Simulation summary

| Crystal | Space group | Case | Theory | Work function [eV] |
|---|---|---|---|---|
| tetragonal LaAgSb₂(103) surface | P4/nmm, No. 129 | - | r2SCAN | 4.0 |
| monoclinic Ba₄InI₃(021) surface | P2/c, No. 13 | - | r2SCAN+rVV10 | 2.1 |
| orthorhombic Ca₂Rh₃Si₅(010) surface | Ibam, No. 72 | - | r2SCAN | 3.9 |
| tetragonal Co₄Pt(100) surface | I4/m, No. 87 | - | r2SCAN | 4.4 |
| Ti6O2N | P-31m | (11-22) surface | r2SCAN | 3.4 |
| BaTi2As2O | P4/mmm | (001) surface | r2SCAN | 1.1 |
| ZrCuSiP | P4/nmm | (113) surface | r2SCAN | 4.5 |
| Ti2Te | Pnma | (101) surface | r2SCAN | 3.4 |
| trigonal Ti₃MoIr₂(112̄1) surface | P3̄m1, No. 164 | - | r2SCAN | 3.9 |
| tetragonal La₂MgPd₂(201) surface | P4/mbm, No. 127 | - | r2SCAN | 3.0 |
| NbPt3 | P21/m | (12-2) surface | r2SCAN | 5.0 |
| rhombohedral BiInO₂(011̄2) surface | R3̄m, No. 166 | - | r2SCAN+rVV10 | 3.9 |
| tetragonal LiTi₄N₅(001) surface | I4/m, No. 87 | - | r2SCAN | 3.3 |
| Co2FeSi | Fm-3m | (211) surface | r2SCAN | 4.3 |
| monoclinic NbSe₅(100) surface | C2/m, No. 12 | - | rev-vdW-DF2 | 5.0 |
| Nb3Ga2 | P4/mbm | (310) surface | r2SCAN | 4.2 |
| hexagonal Rh₅B₄(0001) surface | P6₃/mmc, No. 194 | - | r2SCAN | 4.6 |
| TbGaI | P-3m1 | (0001) surface | r2SCAN+rVV10 | 4.2 |
| monoclinic V₂Cr₂C₃(001) surface | C2/m, No. 12 | NSP calculation | PBEsol | 4.0 |
| V2Fe3Pt3 | Pmmm | (112) surface | r2SCAN | 4.9 |
| tetragonal Mn₃Co₄Al(102) surface | I4/mmm, No. 139 | - | r2SCAN | 4.0 |
| tetragonal Li₄Ag₄In(100) surface | I4/mmm, No. 139 | - | r2SCAN | 3.2 |
| Sr2CuGeSi2 | Fmmm | (012) surface | r2SCAN | 3.4 |
| monoclinic CoNi₃Si₄(102̄) surface | P2₁/m, No. 11 | NSP calculation | RPBE | 4.9 |